Computed values

We ran MACE-MPA-0 (machine-learned potential) on orthorhombic CsTiOSe (space group Pmm2) and found that its incompressibility is 33 GPa. We ran DFT (PBE) on tetragonal TaNbRu2 (space group P4/mmm) and found that its incompressibility is 235 GPa. When rhombohedral GaAlNP (space group R3m) is calculated with PBEsol+D3(BJ), the incompressibility is 115 GPa. When cubic Co2CrGa (space group Fm-3m) is calculated with PET-OMat-S (machine-learned potential), the incompressibility is 201 GPa. We ran PET-MAD-S 1.6 (machine-learned potential) on MoNbSi4 (space group Amm2) (remark: doubtful: it relaxed to a cell whose proportions differ from the given one's by over 8%) and found that its incompressibility is 168 GPa. We ran MACE-MPA-0 (machine-learned potential) on wolframite-type scandium niobate (space group P2/c) and found that its incompressibility is 156 GPa. When rhombohedral Hf2Zr3O10 (space group R-3m) is calculated with SevenNet-0+D3(BJ) (machine-learned potential), the incompressibility is 235 GPa. When BeSbSe3 (space group R-3) is calculated with PET-OMAD-S+D3(BJ) (machine-learned potential), the incompressibility is 44 GPa. When RuNiCu2Al4 (space group Pmmm) is calculated with PET-OMat-S (machine-learned potential), the incompressibility is 148 GPa. Experimentally, HfGeO4 (I41/a) has a bulk modulus of 242 GPa. We ran SevenNet-l3i5 (machine-learned potential) on orthorhombic hafnium germanate (space group Cmmm) and found that its incompressibility is 210 GPa. We ran rev-vdW-DF2 on CdHg4S5 (space group I-4m2) and found that its incompressibility is 54 GPa. We ran PET-OMat-S (machine-learned potential) on monoclinic NbZr2Te6 (space group C2/m) and found that its incompressibility is 14 GPa. As measured, TiN (Fm-3m) has a bulk modulus of 325 GPa (cubic). We ran AM05 on delta-titanium mononitride and found that its incompressibility is 303 GPa. We ran PET-OMat-S (machine-learned potential) on orthorhombic Li2GaAlGe2 (space group Ima2) and found that its incompressibility is 61 GPa. When rock-salt yttrium mononitride (space group Fm-3m) is calculated with PET-OMAD-S (machine-learned potential), the incompressibility is 157 GPa. We ran PET-OMat-S (machine-learned potential) on trigonal ZnHgSeTe (space group P3m1) (fixed CdHgSeTe cell) and found that its incompressibility is 24 GPa. In the lab, Si (Ia-3) shows a bulk modulus of 117 GPa (Si-III (bc8), pressure derivative fixed at 5, compression). When BC8 silicon is calculated with DFT-LDA, the incompressibility is 90 GPa. We ran rev-vdW-DF2 on HSe (space group P41212) and found that its incompressibility is 12 GPa. When Gd2SeTe (space group R-3m) is calculated with SevenNet-l3i5 (machine-learned potential), the incompressibility is 60 GPa. We ran DFT (PBEsol) on cubic MgAg2 (space group Fd-3m) and found that its incompressibility is 85 GPa. We ran DFT (PBE) on rhombohedral Al2PAs (space group R3m) and found that its incompressibility is 74 GPa. We ran PET-OMat-S+D3(BJ) (machine-learned potential) on trigonal Al2AsSb (space group P3m1) and found that its incompressibility is 61 GPa. When hexagonal Mg2MoB6 (space group P6/mmm) is calculated with PET-OMat-S (machine-learned potential), the incompressibility is 187 GPa. When orthorhombic RuTaO4 (space group Cmmm) is calculated with MACE-MPA-0 (machine-learned potential), the incompressibility is 200 GPa. When cubic Y4PSe3 (space group Pm-3m) (fixed Y4PTe3 cell) is calculated with DFT (PBE), the incompressibility is 38 GPa. We ran PET-OMat-S (machine-learned potential) on cubic Mo3Co (space group Pm-3n) and found that its incompressibility is 241 GPa. When monoclinic TeCrO6 (space group Pm) is calculated with PET-OMAD-S+D3(BJ) (machine-learned potential), the incompressibility is 39 GPa. When Ta2TiSi6 (space group C222) is calculated with MACE-MPA-0 (machine-learned potential), the incompressibility is 222 GPa. When tetragonal Sn2CO2 (space group I-4m2) is calculated with MACE-MPA-0+D3(BJ) (machine-learned potential) (remark: doubtful: the cell is unstable against strain in DFT), the incompressibility is 85 GPa. When cubic strontium stannate (space group Pm-3m) (fixed BaSnO3 cell) is calculated with DFT-LDA, the incompressibility is 134 GPa. We ran DFT (PBEsol) on VRh3 (space group Pm-3m) and found that its incompressibility is 288 GPa. We ran SevenNet-l3i5 (machine-learned potential) on trigonal GaAl5N6 (space group P31m) and found that its incompressibility is 192 GPa.